Calculated properties

According to r²SCAN, a (010)-oriented ScInTe3 surface in Cmc2_1 has an ionization potential of 5.5 eV.
According to evGW0, POClF2 in Pnma has a theoretical band gap of 10.6 eV.